First-principles data

reaction Ir(EtCp)(chd)* → Ir(cyclo[C(CHCH3)CHCHCHCH])(chd)* + H* on Ir(211), chd: 1,3-cyclohexadiene; rev-vdW-DF2 (remark: this method puts whole depositions too far uphill); reaction energy (each species adsorbed separately) -1.17 eV
gaseous MoI⁺, quintet, cation of: molybdenum monoiodide; ωB97X-D3(BJ); Mo-I distance 2.491 Å
amorphous oxide of In and Ga in the atomic ratio 1:1, O atom (bonded to 2 In and 2 Ga at 1.91 to 2.29 Å), quenched structure 1, no defects; r2SCAN with semicore states (remark: such values missed their lab check; a learned potential made the glass); quadrupole coupling C_Q of ¹⁷O -2.71 MHz
wurtzite GaN (space group P6$_{3}$mc), H-Al pair ($\mathrm{H_{i}}$–$\mathrm{Al_{Ga}}$), charge -1, Cs symmetry, local vibrational mode: the highest of 6; r2SCAN; share of the mode's kinetic energy (on the defect's H) 0.97; angle of the motion from the c axis (for the defect's H) 83 degrees
Cl occupying an interfacial Si site in the coincidence-matched Si-terminated CoSi$_{2}$(111)/Ru(0001) heterostructure, area per solute 0.86 nm², surface cell ratio 7:13, relative rotation 5.2°, residual Ru strain 2% / 2%; PBEsol (remark: the same calculation in r2SCAN missed its lab check; an idealized interface, with no sites tried inside the Ru; the conductor would break within itself first); Rice-Wang change in the work of separation per solute atom (negative if embrittling) (solute on the CoSi2 fracture surface) -2.79 eV
amorphous In-Zn oxide (In:Zn = 2:1), 48 In atoms, defect-free, quenched sample 2; r2SCAN (remark: not checked against measurements; a learned potential made the glass); mean initial-state In 1s binding-energy shift (of the 20 bonded to 5 O, relative to the mean of all) 0.04 eV; mean initial-state In 1s binding-energy shift (of the 27 bonded to 6 O, relative to the mean of all) -0.04 eV
amorphous In-Ga-Zn oxide (In:Ga:Zn = 2:1:3), Zn atom (bonded to 4 O; to 3 O without the defect; 2.22 Å from the defect) at an O vacancy (charge +2; the missing O was bonded to 1 In and 2 Zn; nearest metals Zn at 2.2 Å, Zn at 2.3 Å, In at 2.4 Å, Zn at 3.1 Å and In at 3.1 Å); r2SCAN (remark: such values missed their lab check; a learned potential made the glass; the sign means little, as η is near 1); quadrupole coupling C_Q of ⁶⁷Zn 26.6 MHz; field-gradient asymmetry η 0.98
reaction Ru(cyclo[CCHCHCHCHCH])(chd)* → Ru(chd)* + cyclo[CCHCHCHCHCH]* on Al-terminated RuAl(100), chd: 1,3-cyclohexadiene; optB88-vdW//rev-vdW-DF2 (remark: the same calculation in rev-vdW-DF2 missed its lab check; the saddle has no imaginary mode on a rigid slab); activation barrier from the adsorbed reactant 0.87 eV
loss of one N atom from adsorbed NHN to the Ru(0001) surface, leaving NH* and N*; harmonic transition-state theory on optB88-vdW//rev-vdW-DF2 (remark: the same calculation in rev-vdW-DF2 missed its lab check on barriers); log10 of the forward rate constant in s⁻¹ (200 °C) 6.8; log10 of the forward rate constant in s⁻¹ (300 °C) 7.9; log10 of the forward rate constant in s⁻¹ (400 °C) 8.7; log10 of the backward rate constant in s⁻¹ (300 °C, per site at unit coverages) -11.8
gas-phase electron-impact dissociative ionization e + WF$_{3}$(NH$_{2}$) → WF$_{3}$⁺ + NH$_{2}$ + 2e; PBE0-D3(BJ)//ωB97X-D3(BJ) (remark: not checked against measurements; a ground state's spin is unsure); thermochemical threshold energy at 0 K 12.07 eV
a-In–Ga–Zn–O with cation ratio In:Ga:Zn = 2:3:1, O atom (bonded to 2 Ga and 1 Zn; 3.07 Å from the defect) (the lower in coupling of 2 such) at an O vacancy holding one H (charge +1; as H on metal; the missing O was bonded to 1 In and 2 Ga; nearest metals Ga at 1.8 Å, In at 2.2 Å, Ga at 2.9 Å, Ga at 3.4 Å and Ga at 3.6 Å); LAK on r2SCAN geometries (remark: such values missed their lab check; a learned potential made the glass; includes a lasting rearrangement of the glass; the sign means little, as η is near 1); quadrupole coupling C_Q of ¹⁷O 4.57 MHz
a-In–Ga–Zn–O with cation ratio In:Ga:Zn = 4:2:3, Zn atom (bonded to 5 O; to 4 O without the defect; 3.58 Å from the defect) at an O vacancy holding one H (charge +1; as H on metal; the missing O was bonded to 2 In and 1 Ga; nearest metals Ga at 1.6 Å, In at 2.1 Å, In at 2.9 Å, In at 3.1 Å and Ga at 3.2 Å); LAK on r2SCAN geometries (remark: such values missed their lab check; a learned potential made the glass); quadrupole coupling C_Q of ⁶⁷Zn -17.1 MHz
alpha-Al$_{2}$O$_{3}$ (space group R$\bar{3}$c), vacancy-Si pair ($\mathrm{V_{Al}}$–$\mathrm{Si_{Al}}$), charge 0, spin 1, about C1 symmetry, nucleus: Si with 6 O at 1.75 to 1.88 Å, part of the defect, 3.8 Å from the atom with the most spin; HSE06 (remark: the isotropic part lacks core polarization); principal ²⁹Si hyperfine value (smallest in size) 0.01 MHz; principal ²⁹Si hyperfine value (middle in size) 0.49 MHz; principal ²⁹Si hyperfine value (largest in size) 0.61 MHz
C$_{2}$H$_{5}$* → CH$_{3}$* + CH$_{2}$* on TaN(10$\bar{1}$1) (ε phase, N-term.); RPBE//rev-vdW-DF2 (remark: not checked against measurements); reaction energy (each species adsorbed separately) -0.52 eV
reaction Ge(OH)$_{3}$(g) + e⁻ → Ge(OH)$_{2}$⁻(g) + OH(g); ωB97M-V//ωB97X-D3(BJ) (remark: not checked against measurements); thermochemical threshold energy at 0 K 1.95 eV
a-In–Ga–Zn–O with cation ratio In:Ga:Zn = 1:3:6, O atom (neighbours Zn at 1.86 Å (which has 4 O), Zn at 1.90 Å (4 O), Zn at 1.92 Å (4 O)), no defects, quench #1, broadening = 1 eV, energy calibrated to expt. ZnO peak; r2SCAN with half a core hole (remark: not checked against measurements; a learned potential made the glass); peak cross-section of the O K-edge absorption (1st of 2 peaks) 1.04 Mb; peak cross-section of the O K-edge absorption (2nd of 2 peaks) 0.61 Mb